[r2SCAN meta-GGA] Ti2Ni2Si in Immm: ΔE_f = -0.59 eV/atom
[DFT (PBEsol)] Mg2ScAu in F-43m: ΔE_f = -0.44 eV/atom
[DFT-LDA] GaAl2BSb4 in R3m: ΔE_f = 0.09 eV/atom
[r2SCAN meta-GGA] In2SnSe in I-42d: ΔE_f = -0.31 eV/atom